Simulation summary

[PBEsol] cubic double perovskite barium magnesium rhenium oxide: enthalpy of formation = -2.57 eV atom⁻¹